| Compound | Space group | Case | Functional | Computed band gap [eV] |
|---|---|---|---|---|
| LuAgZn2 | R-3m, #166 | on the lattice of LaAgZn2 | HISS+SOC | 0.00 |